compound & symmetry & case & theory & remark & ΔE$_f$ [eV] \\
\hline
Cd2ZnS3 & Cm & neutral S vacancy (site 3 of 6), 36-atom cell, from the pure elements & PET-OMat-S+D3(BJ) (machine-learned potential) & - & 2.9 \\
Ti$_4$NiAgAl$_6$ & Imm2, #44 & neutral vacant Al site (VAl) (site 2 of 6), 24-atom supercell, referenced to the pure elements & SevenNet-0 (machine-learned potential) & doubtful: it relaxed to a cell whose proportions differ from the given one's by over 8% & 1.8 \\
Sr$_3$Mg$_3$Ga$_8$ & C2/m, #12 & neutral Mg on the Sr site (MgSr) (site 1 of 2), 28-atom supercell, referenced to the pure elements & MS-B86bl & doubtful: it includes the strain energy of another functional's geometry & 1.7 \\
In4PAsSb2 & I-42m & neutral P interstitial, 32-atom cell, from the pure elements & BEEF-vdW & doubtful: it includes the strain energy of another functional's geometry & 2.2 \\